First-principles data

SnAg5 (R32, rhombohedral) by r2SCAN+SOC → electronic density of states near the Fermi level (within about 0.4 eV) 0.273 states/eV per atom
TaZr2Se5Te (Cm, monoclinic), two-dimensional structure, 1-layer slab by r2SCAN+D3(BJ) → electronic density of states near the Fermi level (within about 0.2 eV) 0.359 states/eV per atom
(100)-oriented SnCuAg2Se4 surface (I-42m, tetragonal), 5.7 Å slab by hybrid DFT (HSE06) → work function 5.38 eV
MgZnO2, (001) film, about 12 Å thick ({110} on the underlying cubic axes) by HSE06@PBE → ionization potential (IP) 7.22 eV
WP2 (C2/m), neutral Cu interstitial, 36-atom cell, P-rich by mBEEF (remark: doubtful: it includes the strain energy of another functional's geometry) → defect formation energy 2.12 eV
IrMo2VZr2 (Cmcm, orthorhombic) by vdW-DF-C09 (remark: doubtful: it includes the strain energy of another functional's geometry) → E_f -0.39 eV/atom
Sn2Pb6Se3Te5 (Amm2, orthorhombic), neutral Se_Pb defect (next to 5 Se and 1 Te), 32-atom supercell by hybrid DFT (HSE06) → computed widest DOS gap near the Fermi level EF 0.371 eV, computed occupied-unoccupied gap 0.000 eV
(11-20)-oriented NiCo surface (P-6m2, hexagonal), 3.7 Å slab by BEEF-vdW → net magnetization 1.31 μ_B/atom
stannite Cu2HgSiTe4 (I-42m), Zn substituting for Hg, 1 in 5 by DFT (r2SCAN) → a 6.110 Å, c-axis lattice parameter 11.88 Å, mean distance between the dopant and its 4 nearest neighbours 2.690 Å, volume change per atom -1.003 %
RhCu4Zn5 (P4/mmm), (101) surface, 11.6 Å film by hybrid DFT (HSE06) (remark: doubtful) → electronic density of states near the Fermi level (within about 0.2 eV) 0.282 states/eV per atom
GaIn2Sc3N6 (P-3m1, trigonal) by DFT (r2SCAN) → a 3.194 Å, c-axis lattice parameter 15.57 Å
CaHgSn (P63mc) by hybrid DFT (HSE06) (remark: doubtful: it includes the strain energy of another functional's geometry) → E_f -0.57 eV/atom
Pb2Cs4Cl4IBr3 (Amm2, orthorhombic) by hybrid DFT (HSE06) → E_f -1.66 eV/atom
NaBi2NbO6 (P21/c), (010) surface, 6.0 Å film by DFT (PBEsol) → electron affinity 3.06 eV
(110)-oriented Sn2In3Ca3 surface (Cmcm, orthorhombic), 8.7 Å slab by hybrid DFT (HSE06) → work function 3.89 eV
AlCuLaSi2 (I-4m2, tetragonal) by r2SCAN+SOC → E_f -0.51 eV/atom
Pt2Nb (Immm, orthorhombic), Bi_Nb defect, 1 out of 9 by DFT (PBEsol) → electronic density of states near the Fermi level (within about 0.4 eV) 0.591 states/eV per atom
Au2PtIrBa6 (R3, rhombohedral) by DFT (PBEsol) → E_f -0.43 eV/atom
Ni7Fe5 (Cmmm, orthorhombic) by OFR2 → net magnetization 1.45 μ_B/atom
IrRh2 (I41/amd) by DFT (r2SCAN) → a 3.815 Å, c-axis lattice parameter 22.87 Å, volumetric mass density 15.89 g/cm^3, nearest-neighbor distance averaged over all atoms 2.683 Å, minimum interatomic distance 2.676 Å
Ag4C4N4TeS3 (Pm) by DFT (r2SCAN) → harmonic mean of the directional hole effective masses 0.652 m0, enthalpy of mixing ΔH_mix from the Pnnm end members AgCNS and AgCNTe 10.52 meV atom⁻¹
(110)-oriented Au4Ta surface (I4/mmm, tetragonal), 6.2 Å slab by r2SCAN+D3(BJ) → work function 4.79 eV
LiK2Sb (Cmcm, orthorhombic), Zn_Li defect, 1 out of 8 by DFT (r2SCAN) (remark: doubtful: the moment doesn't fit the electron count, so bands are partly filled on this k-mesh) → net magnetic moment of the simulation cell (spin only) 0.518 μ_B, largest atomic spin magnetic moment 0.051 μ_B
Au3Pd2La2 (C2/m, monoclinic), neutral B_i defect, 28-atom supercell by vdW-DF2 → electronic density of states near the Fermi level (within about 0.4 eV) 0.526 states/eV per atom